DFT results

tin selenide SnSe₂ (P2₁/c) / DFT-HSE06 / calculated least direct gap: 1.66 eV; vs lab value: SnSe2 (phase not stated): smallest direct gap = 1.97 eV (single crystal, 77 K, allowed direct transitions, n-type, optical absorption)
Ga3O3(PO4) (R3m), carriers: holes / DFT-HSE06 / hole mass in HSE06, in the lightest direction: 2.60 mₑ / hole mass in HSE06, in the heaviest direction: 3.17 mₑ / assured density-of-states mass of the holes in HSE06: 2.78 mₑ / complexity factor of the holes in HSE06: 4.5 / assured complexity factor of the holes in HSE06: 1.6 / least vertical distance from the holes' band to the next, near its edge, in HSE06: 0.01 eV
Mo4Cr3 (I4/mmm) / r2SCAN, for its lowest face / surface energy: 2.48 J/m² / work function: 3.91 eV
hafnium copper silicide HfCuSi (Pnma) / DFT-r2SCAN / density: 9.98 g/cm³ / energy above competing phases: -37 meV/atom / cohesive energy: 5.61 eV/atom / states at Fermi level: 0.39 per eV per atom
(001)-oriented KNaGdTaO₅ surface (P4/nmm) / the study of adsorption in HSE06 (starting from r2SCAN's structures) / adsorption energy of OH by HSE06: 2.28 eV
CuFe₈Ga₇Te₈O₄₈ (P312) / DFT-HSE06 (remark: the magnetic order is undecided) / magnetic moment: 0.25 μB per atom
pyrochroite Mn(OH)2 (P-3m1) / DFT-r2SCAN / density: 3.33 g/cm³ / energy above competing phases: 3 meV/atom / cohesive energy: 4.10 eV/atom; vs lab value: density = 3.26 g/cm³ (298 K)
uranium cobalt germanide U₂CoGe₂ (C2/m), (001) slab / DFT-r2SCAN / surface energy: 1.11 J/m²
Gd2CoGa4Ge2 (I4/mmm) / DFT-r2SCAN / magnetic moment: 0.00 μB per atom
ordered MgSe₀.₅S₀.₅ (P4̄m2) / DD-RSH-CAM with spin-orbit coupling / calculated excess of the least direct gap over the band gap by DD-RSH-CAM: 0.00 eV
D019 Ni₃Sn / DFT-r2SCAN / energy of the cheapest swap of two unlike atoms: 1.92 eV
titanium gallium carbide Ti₆Ga₂C (P4/mmm), (001) slab / RPA, on RPBE's structures / adsorption energy of CO in the RPA: -3.67 eV
chalcopyrite LiAlTe₂, elements: metals / DFT-r2SCAN / energy of the cheapest swap of two unlike atoms: 1.35 eV
Lu3AlO6 (R-3) / DFT-r2SCAN / shear modulus: 80 GPa / Young's modulus: 209 GPa
europium vanadium oxide Eu₂VO₄ (I4/mmm), (001) slab / DFT-r2SCAN / work function: 2.02 eV
johannsenite (CaMnSi₂O₆) / r2SCAN+U / density: 3.55 g/cm³ / energy above competing phases: 0 meV/atom; vs lab value: density = 3.522 g/cm³ (johannsenite, from X-ray cell)
lanthanum titanium nitride La₃Ti₂N₆ (I4/mmm), (001) slab / DFT-r2SCAN / work function: 3.67 eV
potassium calcium tantalum oxide K₃Ca₂TaO₆ (C2/m) / DFT-HSE06 / calculated least direct gap: 5.70 eV
DyNi4In6 (I-42m), (110) surface / RPBE / adsorption energy of H by RPBE: -0.54 eV / adsorption energy of OH by RPBE: -1.03 eV / adsorption energy of H less that of OH by RPBE: 0.49 eV
(011̄8)-oriented BaSr₂(PO₄)₂ surface (R3̄m) / DFT-r2SCAN / surface energy: 0.71 J/m²
Sc7W12ReO48 (P1) / DFT-r2SCAN / bulk modulus: 38 GPa
ordered Na₂Se₀.₅S₀.₅ (P4/mmm) / r2SCAN+rVV10 / density: 2.33 g/cm³ / energy above competing phases: 4 meV/atom / cohesive energy: 2.98 eV/atom
HfGe2 (Cmcm), (010) surface / DFT-r2SCAN / adsorption energy of whole H2 in r2SCAN: -0.08 eV
iron nickel boride Fe₂NiB (I4̄), (110) slab / DFT-r2SCAN / surface energy: 2.35 J/m²
BaSi2B2O8 (Pnma) / DFT-HSE06 / calculated band gap: 7.53 eV
BiNb₂O₆F (Imma) / r2SCAN+rVV10 / formation energy: -2.58 eV per atom
Cu2InBS4 (I-4), neutral S vacancy / r2SCANh / change of the net moment by a vacancy: 0.00 μB
indium aluminum phosphide InAl₂P₃ (Cc) / r2SCAN+rVV10 / density: 3.30 g/cm³ / energy above competing phases: 3 meV/atom / cohesive energy: 4.06 eV/atom
gallium telluride Ga₂Te₅ (I4/m), (100) slab / the study of adsorption in HSE06 (starting from r2SCAN+rVV10's structures) / adsorption energy of CO by HSE06: -0.04 eV
NiAs-type CuSn (P6₃/mmc) / DFT-r2SCAN / magnetic moment: 0.00 μB per atom
LiLa2MoO6 (P21/c) / r2SCANh (remark: the magnetic order is undecided) / largest atomic moment: 0.48 μB / magnetisation: 0.09 T / lead of parallel spins over the best other order: 0.0 meV per magnetic atom
SiO₂ (Ibam), Sb_Si / r2SCAN, against HSE06's band edges / defect's donor level, below the conduction-band bottom: 4.29 eV / defect's acceptor level, above the valence-band top: 4.01 eV / defect's deepest level, from the nearer band edge: 3.62 eV / peak of the defect's emission: 2.77 eV / defect's classical barrier to capture: 1.56 eV